1. BO + Br⁻ channel of DEA to gaseous BOBr: CCSD(T)//ωB97X-D3(BJ) (remark: not checked against measurements) thermodynamic energy threshold E$_{thr}$ at 0 K 1.05 eV
2. am-In$_2$O$_3$, In atom (bonded to 6 O; 3.78 Å from the defect) at an O vacancy holding two H (charge +2; as one H on metal and a hydroxyl; the missing O was bonded to 4 In; nearest metals In at 2.0 Å, In at 2.1 Å, In at 2.7 Å, In at 2.8 Å and In at 3.8 Å): LAK on r2SCAN geometries (remark: such values missed their lab check, which had only other elements; a learned potential made the glass) C_Q (e²qQ/h) of ¹¹⁵In 154 MHz
3. Ge(100)-(2×1), with one H on each dimer atom, reaction Ge-H* + PH3 → Ge-PH2* + H2, 1.28 nm² cell: optB88-vdW//r2SCAN+rVV10 (remark: r2SCAN+rVV10 missed its lab check on barriers) energy barrier with respect to the adsorbed state 1.98 eV, ΔE$_{TS}$ (vs. separated reactants) 1.71 eV
4. ordered Hf$_{0.5}$Zr$_{0.5}$O$_2$ (P2$_1$), point defect In$_{Zr}$, ordered alloy, elemental reference states for all atomic chemical potentials: HSE06 (remark: a hybrid suits this metal reservoir poorly; not checked against measurements) ΔH$_f$ (E$_F$ = E$_{VBM}$ + E$_g$/2) 6.25 eV, lowest-formation-energy charge state at midgap -1 e, E$_{form}$ at the VBM (q = +1) 7.27 eV, E$_{form}$ at the VBM (q = -1) 9.12 eV
5. amorphous HfO$_2$ with 6.7 OH/nm², reaction O-H* + Hf(OtBu)4 → O-Hf(OtBu)3* + tBuOH (Hf(OtBu)4 = tetrakis(tert-butoxo)hafnium) at a full inhibitor layer of aniline (bound by aniline + OH* → C6H6N* + H2O; 4.2 per nm²), 1.19 nm² surface unit cell: ωB97M-V//r2SCAN+rVV10 (remark: not checked against measurements; a surface atom is drawn up, over an unknown barrier; one patch of a glass that a learned potential made; the separated products may be too high) overall energy change of reaction from isolated reactants to isolated products 0.83 eV
6. amorphous In-Ga-Zn oxide (In:Ga:Zn = 2:1:3), O atom (bonded to 2 In, 1 Ga and 1 Zn; to 2 In and 1 Ga without the defect; 3.66 Å from the defect) at an O vacancy holding one H (charge -1; as H on metal; the missing O was bonded to 2 In and 2 Zn; nearest metals Zn at 1.9 Å, In at 1.9 Å, Zn at 2.3 Å, In at 2.6 Å and Zn at 3.7 Å): r²SCAN (remark: such values missed their lab check; a learned potential made the glass; it may ionize in a larger cell; metals trap two of the electrons, and in HSE06 such forms are almost never as stable as charge +1) C_Q(¹⁷O) -2.76 MHz, quadrupolar asymmetry 0.23
7. hydrogen-terminated silicon (100) (2×1, one hydrogen per dimer atom) compared to amorphous SiO$_2$ with 4.1 OH groups per square nanometer, initial uptake of dimethylbis(methylcyclopentadienyl)hafnium with no inhibitor, 10 Pa precursor partial pressure: transition-state theory on rev-vdW-DF2//r2SCAN+rVV10 (no better than guessing on published processes) (remark: this method missed its lab check on sticking probabilities; first steps on ideal surfaces, not a film's selectivity; one patch of a glass that a learned potential made; the slab has a lower form; this approach missed its lab check on selectivity) log10 of the ratio of the uptake rate on H-terminated Si to that on SiO$_2$ at 150 °C -10.4, log10 of the ratio of the uptake rate on H-terminated Si to that on SiO$_2$ at 250 °C -8.3, log10 of the ratio of the uptake rate on H-terminated Si to that on SiO$_2$ at 350 °C -6.9
8. clean W(110), reaction MoCl5 → MoCl4* + Cl* at a full inhibitor layer of HCOOH (bound by HCOOH → CHO2* + ½ H2; 7.4 per nm²), supercell area 1.48 nm², p$_{gas}$ = 10 Pa: transition-state theory on r2SCAN+rVV10 (remark: not checked against measurements; from a constrained structure, not a true saddle; the inhibitors move aside, over an unknown barrier; the top may be a constrained point on the way into the layer; with estimated vibrations) log10 A (s⁻¹), reaction from the adsorbed state, 400 °C 13.2, log10 of the first-order rate constant for reaction of the adsorbed species, in s⁻¹, at 400 °C 4.4
9. amorphous InGaZnO4, Ga atom (bonded to 5 O; to 6 O without the defect; 2.25 Å from the defect) at an O vacancy holding one H (charge +1; as H on metal; the missing O was bonded to 2 In, 1 Ga and 1 Zn; nearest metals In at 2.0 Å, Zn at 2.1 Å, Ga at 2.2 Å, In at 2.8 Å and Zn at 3.2 Å): r²SCAN (remark: not checked against measurements; a learned potential made the glass; without the cell's charged background, about 0.2 eV higher per unit of positive charge; with the core hole its sign may differ) Ga 1s XPS binding energy shift (initial-state approximation) referenced to the mean of all Ga sites in the defect-free film 0.06 eV, Ga 1s binding energy shift without final-state effects, relative to the same atom in the absence of the defect 0.52 eV
10. La vacancy on Al/La-terminated C15 Al2La(111), top atoms rearranged into the most stable geometry found in the bulk-terminated surface cell: PBEsol (remark: the same calculation in r2SCAN missed its lab check on pure metals' adatoms; a lower form of the defect may exist) diffusion barrier E$_m$ 1.54 eV, Arrhenius activation energy for diffusion (formation + migration), stoichiometric material at 300 °C 3.16 eV
11. HCl/Y$_2$O$_3$(111) (bixbyite phase, coverage 1.5 nm⁻², clean starting surface), surface unit cell of 1.94 nm²: r2SCAN+rVV10 (remark: from a provisional projection) ⟨ICOHP⟩ of H–O bonds, added H bound to 1 O -9.36 eV, ICOBI bond index of the H–O bonds, averaged over added H with O coordination number 1 0.82
12. Si(100) 2×1 with both atoms of every dimer bearing one H, and I in place of 5.1 H per nm², surface unit cell of 1.18 nm²: HSE06//r2SCAN+rVV10 (remark: r2SCAN+rVV10 missed its lab check on level shifts) energy of the highest occupied electronic state in the slab's upper half, with the vacuum level at zero -5.96 eV, E$_{LUMO}$ − E$_{vac}$ for the upper half of the slab -4.20 eV